LAK on r2SCAN geometries predicts that an In atom (neighbours O at 2.14, 2.19, 2.19, 2.23, 2.32 and 2.33 Å; nearest metal Zn at 3.04 Å; 4.88 Å from the defect) at an O vacancy (charge +1; the missing O was bonded to 3 In; nearest metals In at 1.9 Å, In at 2.0 Å, In at 2.6 Å, Ga at 2.9 Å and In at 3.1 Å) in a-InGaZnO₄ at a low density of 5.53 g/cm³ (remark: not checked against measurements; a learned potential made the glass; the isotropic part lacks core polarization; this form is never the stable one in HSE06) has an a_iso(¹¹⁵In) of 68.6 MHz, a smallest-magnitude principal value of the ¹¹⁵In hyperfine tensor of 67.0 MHz, a ¹¹⁵In hyperfine interaction along the principal axis of second-strongest coupling of 67.2 MHz and a largest-magnitude principal value of the ¹¹⁵In hyperfine tensor of 71.6 MHz.